When an adlayer of AlF on Mo(321) (1.11 nm² cell) is calculated with rev-vdW-DF2, the work function (0.9 per nm²) is 4.98 eV, the mean Bader charge per adsorbate (0.9 per nm²) is 0.30 e, the work function (5.4 per nm²) is 4.92 eV, the mean Bader charge per adsorbate (5.4 per nm²) is 0.28 e, the work function (10.8 per nm²) is 5.21 eV and the mean Bader charge per adsorbate (10.8 per nm²) is 0.31 e.